DFT results

r²SCAN on HSE06 geometries predicts that Au on Ga's site in zinc-blende GaAs in F-43m (charge +1, spin 3/2, about C3v symmetry, nucleus: As with 3 Ga at 2.46 to 2.47 Å and 1 Au at 2.53 Å, 2.53 Å from the atom with the most spin) (remark: the ground state is unsure; rough, as it's sensitive to the k-mesh) has a ⁷⁵As nuclear quadrupole coupling constant of 78.0 MHz.